Simulation summary

Q: What does r²SCAN give for BaPdZn2Ga (Imm2)?
A: The C11 is 91.9 GPa, the C12 is 33.5 GPa, the C13 is 44.0 GPa, the C22 is 98.4 GPa, the C23 is 40.6 GPa and the C33 is 53.9 GPa.

Task: estimate the r²SCAN result for Hf2PdP2 (P63/mmc).
Answer: C11 265 GPa, C12 183 GPa, C13 111 GPa, C33 209 GPa and C44 85.0 GPa

Task: estimate the r²SCAN result for Pd3Cu2Au4 (C2/m).
Answer: C44 65.9 GPa, C55 58.5 GPa, C66 58.9 GPa, C15 0.7 GPa, C25 -0.7 GPa and C35 0.2 GPa

Task: estimate the r2SCAN+U result for MgCo2Mn2O8 (Imm2).
Answer: C44 92.3 GPa, C55 84.0 GPa and C66 55.6 GPa

Q: What does r2SCAN+rVV10 give for Sn3Se4 (C2/m)?
A: The C46 is 8.9 GPa.

Task: estimate the r²SCAN result for Dy2Rh3Si5 (C2/c).
Answer: C46 -8.3 GPa

Task: estimate the r²SCAN result for MgNi6Al5 (Immm).
Answer: C44 122 GPa, C55 36.3 GPa and C66 124 GPa

Q: What does r²SCAN give for La6FeGe2S14 (P3)?
A: The C15 is 1.0 GPa.

Q: What does r²SCAN give for PrPt4In (F-43m)?
A: The C11 is 220 GPa, the C12 is 141 GPa and the C44 is 60.6 GPa.

Task: estimate the r²SCAN result for Zr4Rh5Ir (C2/m).
Answer: C46 -4.9 GPa

Q: What does r²SCAN give for Tl2SeO4 (Pnma)?
A: The C44 is 6.0 GPa, the C55 is 6.7 GPa and the C66 is 9.1 GPa.

Task: estimate the r²SCAN result for BaTa2F12 (P1).
Answer: C45 -2.5 GPa, C46 0.3 GPa and C56 -0.3 GPa

Q: What does r²SCAN give for Ca2BiIrO6 (R-3)?
A: The C11 is 242 GPa, the C12 is 117 GPa, the C13 is 80.0 GPa, the C33 is 157 GPa, the C44 is 44.4 GPa and the C14 is -13.6 GPa.

Q: What does r²SCAN give for La6Cu2Sn7 (C2/m)?
A: The C46 is -11.6 GPa.

Q: What does r²SCAN give for CaTiNbIr2 (I-4m2)?
A: The C11 is 202 GPa, the C12 is 126 GPa, the C13 is 117 GPa, the C33 is 219 GPa, the C44 is 41.8 GPa and the C66 is 71.0 GPa.

Q: What does r²SCAN give for Zn2MnS3 (Cc)?
A: The C46 is -10.4 GPa.

Q: What does r²SCAN give for TaNb4Mo3 (P4/mmm)?
A: The C11 is 358 GPa, the C12 is 139 GPa, the C13 is 145 GPa, the C33 is 344 GPa, the C44 is 45.7 GPa and the C66 is 44.4 GPa.

Q: What does r2SCAN+rVV10 give for HgAl2Te4 (I-4)?
A: The C16 is 0.3 GPa.

Task: estimate the r²SCAN result for Ba2Sr3Al5Ge (P-6m2).
Answer: C11 65.1 GPa, C12 25.3 GPa, C13 19.7 GPa, C33 69.2 GPa and C44 23.3 GPa

Task: estimate the r²SCAN result for Ba3MoO6 (R-3).
Answer: C15 6.5 GPa

Task: estimate the r²SCAN result for Mg6Rh5Cu (Immm).
Answer: C44 78.6 GPa, C55 44.1 GPa and C66 78.0 GPa

Q: What does r²SCAN give for Zr6ZnSn2 (P-62m)?
A: The C11 is 194 GPa, the C12 is 72.9 GPa, the C13 is 81.8 GPa, the C33 is 142 GPa and the C44 is 73.1 GPa.

Task: estimate the r²SCAN result for V2W3Cr (Cmmm).
Answer: C11 409 GPa, C12 235 GPa, C13 180 GPa, C22 408 GPa, C23 180 GPa and C33 457 GPa

Task: estimate the r2SCAN+rVV10 result for C15H24N2O4 (P1).
Answer: C24 -0.2 GPa, C25 -2.1 GPa, C26 4.9 GPa, C34 0.8 GPa, C35 0.2 GPa and C36 -0.1 GPa

Task: estimate the r2SCAN+U result for Na3CoO3 (P-1).
Answer: C11 90.5 GPa, C12 31.2 GPa, C13 46.3 GPa, C22 99.6 GPa, C23 35.0 GPa and C33 96.6 GPa

Q: What does r²SCAN give for Nb3Zn3N (Fd-3m)?
A: The C11 is 319 GPa, the C12 is 118 GPa and the C44 is 116 GPa.

Task: estimate the r2SCAN+U result for Ba2HfMoO6 (I4/mmm).
Answer: C11 322 GPa, C12 122 GPa, C13 86.2 GPa, C33 322 GPa, C44 66.3 GPa and C66 132 GPa

Task: estimate the r2SCAN+rVV10 result for C20H22F4O6S2 (C2).
Answer: C46 1.3 GPa

Q: What does r²SCAN give for TiFeB3 (Cmcm)?
A: The C44 is 230 GPa, the C55 is 229 GPa and the C66 is 219 GPa.

Task: estimate the r²SCAN result for MnCo2Pt8 (C2/m).
Answer: C46 -9.9 GPa

Task: estimate the r²SCAN result for Ba4Au2O (P21/m) (remark: elastically unstable).
Answer: C11 39.0 GPa, C12 13.3 GPa, C13 19.6 GPa, C22 19.9 GPa, C23 13.3 GPa and C33 43.7 GPa

Q: What does r2SCAN+rVV10 give for α-K2Te2?
A: The C11 is 25.8 GPa, the C12 is 14.1 GPa, the C13 is 7.8 GPa, the C33 is 30.3 GPa and the C44 is 8.8 GPa.